DFT results

Mg2Cd3STe4 (Cm), (010) surface, 6.7 Å film; DFT (PBEsol); ionization potential (IP) 5.50 eV
ordered CdS0.5Te0.5(100) surface (Pmn2_1, orthorhombic), 8.7 Å film; DFT (PBEsol); electron affinity χ 4.06 eV
NbPo2H (R3m, rhombohedral), two-dimensional structure, 3 layers; r²SCAN+rVV10+SOC (remark: doubtful); ionization potential (IP) 4.27 eV
La2Au4GaSi3 (P-4m2), neutral La vacancy, 30-atom cell, from the pure elements; r²SCAN+rVV10+SOC (remark: doubtful: it includes the strain energy of another functional's geometry); formation enthalpy 5.02 eV